Calculated properties

compound  symmetry  case  theory  result
lutetium cobalt ruthenium oxide Lu₄Co₃RuO₁₄  R3̄m, rhombohedral  -  r²SCAN+U  cell volume per atom 10.7 Å3/atom
ZnHfWO6  Pbcn  gap: HSE06, wavelength: 480, thickness: 500  an independent-particle absorption spectrum (r²SCAN, shifted to HSE06's gap)  calculated offset of the absorption edge above E_g 0.09 eV; RI at 480 nm 2.22; 480 nm birefringence 0.118
Ni₄Pd₄Ag intermetallic  I4/mmm, tetragonal  -  r²SCAN  cell volume per atom 13.3 Å3/atom
Bi1 La1 O6 Sb1  P2₁/c, monoclinic  -  r²SCAN+rVV10  formation enthalpy -2.13 eV per atom
CoNi8  Cmcm  -  r²SCAN  shear modulus of elasticity 90 GPa; Young's modulus (Y) 237 GPa
barium indium aluminum silicide BaInAlSi  Cm, monoclinic  -  r²SCAN  cell volume per atom 27.0 Å3/atom
europium dysprosium silicide Eu₃Dy₂Si₃  C2/m, monoclinic  -  r²SCAN  formation enthalpy -0.65 eV per atom
strontium copper manganese oxide SrCuMn₂O₅  Cmcm, orthorhombic  -  r²SCAN+U  cell volume per atom 12.9 Å3/atom
BaRhO3  Pnma  -  PBEsol  crystallographic density D_x 6.76 g/cc; signed distance to the hull of all other phases (positive above) -19 meV/atom; N(E_F) 0.62 per eV per atom
Ho1 Mn1 P1 S1  Pnma, orthorhombic  -  r²SCAN+rVV10  formation enthalpy -1.51 eV per atom
CsFeMoO5  Pnma  -  r²SCANh  maximum local magnetic moment 3.63 Bohr magnetons; volume magnetization μ_0M 0.00 T; E(lowest non-FM order) − E(FM) -271 meV per magnetic atom
PtSb2S4  C2/m  -  r²SCAN+rVV10  crystallographic density D_x 5.35 g/cc; signed distance to the hull of all other phases (positive above) 86 meV/atom; atomization energy per atom 3.73 eV per atom